Compound, Symmetry, Theory, Enthalpy of formation [eV/atom]
BiBaSbO6, P312, DFT-r2SCAN, -1.83